Calculated properties

## Na3Sn2ClF6 (space group R-3c), at the r²SCAN equilibrium geometry
G0W0@r2SCAN, plus r2SCAN's shift by spin-orbit coupling results
calculated direct gap E_g^dir: 5.95 eV